Calculated properties

r2SCAN+rVV10 gives a cubic ZrO2 (111) slab model (space group P-43m, 2 cation layers, no substrate) (bare) (remark: not checked against measurements; the film left that phase as it relaxed, and what it became depends on the search) an excess stress per face along the cell's 7.22 Å edge (positive if tensile) of 5.00 N/m, an excess stress per face perpendicular to the cell's 7.22 Å edge (positive if tensile) of 5.25 N/m and a magnitude of the shear excess stress per face along the cell's 7.22 Å edge of 0.24 N/m.